Computed values

HSE06 gives Be replacing Nb in B-niobium pentoxide (remark: this charge state isn't settled) a distance from the Be atom to its nearest neighbour, O (charge +3) of 1.62 Å, a displacement of the Be atom from the lattice site (charge +3) of 1.62 Å, a distance from the Be atom to its nearest neighbour, O (charge +2) of 1.53 Å, a displacement of the Be atom from the lattice site (charge +2) of 1.39 Å, a distance from the Be atom to its nearest neighbour, O (charge +1) of 1.56 Å and a displacement of the Be atom from the lattice site (charge +1) of 1.00 Å.